r²SCAN gives orthorhombic Cu3Ge a lowest bulk plasmon energy of 16.39 eV.